Simulation summary

- the reaction Si2H6* → 2 SiH3* on Si-terminated tetragonal MoSi2(112) precovered with 12.1 O per nm², 1.24 nm² cell: optB88-vdW//rev-vdW-DF2 (remark: the same calculation in rev-vdW-DF2 missed its lab check on clean surfaces' barriers; the layer has a lower arrangement that the search missed; the surface itself rearranges; the layer rearranges into a lower form than its reference; may include a further rebuilding of the surface; only an estimate, as no saddle converged; it binds differently on the clean surface) energy of the transition state less that on the clean surface, both relative to the gas 1.27 eV
- reaction H2* → 2 H* on Ni/Si-terminated NiSi(111) precovered with 5.2 H per nm², 1.16 nm² cell: rev-vdW-DF2 (remark: this method missed its lab check on clean surfaces' barriers; the layer rearranges into a higher form than its reference, and a lower one may exist; the search may have missed a lower arrangement of the layer; it binds differently on the clean surface) energy of the transition state less that on the clean surface, both relative to the gas 0.38 eV
- I loss from SiCl3I* to give SiCl3* and I* on the Si-terminated (111) facet of C54-type TiSi2 already carrying 8.8 Si adatoms per nm², 1.36 nm² cell: r2SCAN+rVV10//rev-vdW-DF2 (remark: the same calculation in rev-vdW-DF2 missed its lab check on clean surfaces' barriers; it binds differently on the clean surface) energy of the transition state less that on the clean surface, both relative to the gas 0.16 eV
- the reaction N2H4* → 2 NH2* on Ru(0001) precovered with 1.3 PhEt per nm², 1.59 nm² cell, PhEt: ethylbenzene: rev-vdW-DF2 (remark: this method missed its lab check on clean surfaces' barriers; the clean surface's cell may differ in width) energy of the transition state less that on the clean surface, both relative to the gas 0.39 eV
- reaction Ir(MeCp)(chd)* → Ir(chd)* + (MeCp)* on Ir(111) precovered with 5.0 O per nm², 1.61 nm² cell, chd: 1,3-cyclohexadiene: r2SCAN+rVV10//rev-vdW-DF2 (remark: the same calculation in rev-vdW-DF2 missed its lab check on clean surfaces' barriers; the barrier may be too high, as the path starts above the reactants' lowest state; the clean surface's value is doubtful; DFT didn't follow the whole path; it binds differently on the clean surface) energy of the transition state less that on the clean surface, both relative to the gas 0.39 eV
- dissociation of SiH2Cl2* into SiHCl2* and H* on the Si-terminated CoSi2(111) surface precovered with 16.1 Si atoms/nm², 1.12 nm² cell: optB88-vdW//rev-vdW-DF2 (remark: the same calculation in rev-vdW-DF2 missed its lab check on clean surfaces' barriers; the clean surface's value is doubtful; it binds differently on the clean surface) energy of the transition state less that on the clean surface, both relative to the gas 0.31 eV
- elementary step MoO2Cl2* + H* ⟶ MoO2Cl* + HCl* on H-precovered Mo(110) at 5.3 H per nm², 1.12 nm² cell: rev-vdW-DF2 (remark: this method missed its lab check on clean surfaces' barriers; only an estimate, as no saddle converged; the clean surface's value is doubtful) energy of the transition state less that on the clean surface, both relative to the gas 0.40 eV
- reaction RhCp(CO)2* + O* → Rh(CO)2* + cyclo[CH(O)CHCHCHCH]* on Rh(111) precovered with 10.2 O per nm², 1.57 nm² cell: r2SCAN+rVV10//rev-vdW-DF2 (remark: the same calculation in rev-vdW-DF2 missed its lab check on clean surfaces' barriers; the barrier may be far too high, as the path may not begin at the reactant's lowest pose; the layer rearranges into a higher form than its reference, and a lower one may exist; the barrier may be too low, as DFT didn't follow the whole path; only an estimate, as no saddle converged; the slab's lower magnetic state isn't used; the clean surface's cell may differ in width; the clean surface's value is doubtful) energy of the transition state less that on the clean surface, both relative to the gas 3.02 eV
- splitting of surface-bound SiH4 into surface-bound SiH3 and H on the Co/Si-terminated (100) face of CoSi already carrying 20.5 adsorbed cobalt atoms per square nanometer, 1.17 nm² cell: optB88-vdW//rev-vdW-DF2 (remark: the same calculation in rev-vdW-DF2 missed its lab check on clean surfaces' barriers; the barrier may be too low, as DFT didn't follow the whole path; the clean surface's value is doubtful) energy of the transition state less that on the clean surface, both relative to the gas -0.70 eV
- Al(CH3)3* → Al(CH3)2* + CH3* on acac-precovered, Al-terminated θ-CuAl2(001) (2.2 acac/nm²), 1.83 nm² cell, acac: acetylacetonate: RPBE//rev-vdW-DF2 (remark: the layer has a lower arrangement that the search missed; the layer rearranges into a higher form than its reference, and a lower one may exist; the barrier may be too low, as DFT didn't follow the whole path; getting through the layer probably has a higher barrier; it binds differently on the clean surface; the clean surface's cell may differ in width) energy of the transition state less that on the clean surface, both relative to the gas 1.76 eV
- the reaction Ni(Me-amd)2* → Ni(Me-amd)* + Me-amd* on Al/Ni-terminated NiAl(110) precovered with 4.9 CN per nm², 1.64 nm² cell, Me-amd: N,N'-dimethylacetamidinate: r2SCAN+rVV10//rev-vdW-DF2 (remark: the same calculation in rev-vdW-DF2 missed its lab check on clean surfaces' barriers; the saddle has no imaginary mode on a rigid slab; the barrier may be too low, as DFT didn't follow the whole path; it binds differently on the clean surface; the clean surface's cell may differ in width) energy of the transition state less that on the clean surface, both relative to the gas 0.38 eV
- the reaction SiH2Cl2* → SiH2Cl* + Cl* on Si-terminated NbSi2(10-12) precovered with 5.2 I per nm², 1.53 nm² cell: r2SCAN+rVV10//rev-vdW-DF2 (remark: the same calculation in rev-vdW-DF2 missed its lab check on clean surfaces' barriers; the surface itself rearranges; it binds differently on the clean surface) energy of the transition state less that on the clean surface, both relative to the gas 1.47 eV
- reaction AlH3(N(CH3)3)* → AlH2(N(CH3)3)* + H* on Al-terminated RuAl(100) precovered with 2.5 acac per nm², 1.61 nm² cell, acac: acetylacetonate: rev-vdW-DF2 (remark: this method missed its lab check on clean surfaces' barriers; the clean surface's cell may differ in width) energy of the transition state less that on the clean surface, both relative to the gas 0.51 eV